Simulation summary

formula; symmetry; case; theory; calculated band gap E_g [eV]
Sc2SnTe4; C2/m; -; DFT-r2SCAN; 0.16
rhombohedral bismuth magnesium titanate; R3, No. 146; -; r²SCAN+rVV10; 3.06
PbZrO4; P21212; -; DFT-HSE06; 2.67
Zr2GaN; P63/mmc; -; DFT-HSE06; 0.00
triclinic Ba₄VN₄; P1̄, No. 2; -; DD-RSH-CAM with spin-orbit coupling; 0.34
tetragonal Sr₂AlSbO₆; I4/m, No. 87; -; DFT-r2SCAN; 3.17
orthorhombic bismuth oxysulfide; Pnnm, No. 58; start: r²SCAN; GW (G0W0@r²SCAN); 1.72
tetragonal LiCd₂GaS₄; I4̄2m, No. 121; -; DFT-HSE06; 3.07